DFT results

Crystal; Space group; Case; Theory; Remark; Result
millerite (NiS); R3m; Cu substituting for Ni, 6.67% Cu; RPBE; -; D(E) averaged from about 0.4 eV below to about 0.4 eV above EF 0.526 states/eV per atom
B2 AgY; -; (110) surface, 15.2 Å film; PBEsol; -; surface energy 1.12 J m-2
rhombohedral ordered Mg0.5Hg0.5S; R3m; (11-20) surface, 6.2 Å film; HSE06@PBE; -; electron affinity χ 3.88 eV
tetragonal ZrCuSiAs; P4/nmm; (100) surface, 7.3 Å film; PBE; doubtful: it includes the strain energy of another functional's geometry; surface energy 1.56 J m-2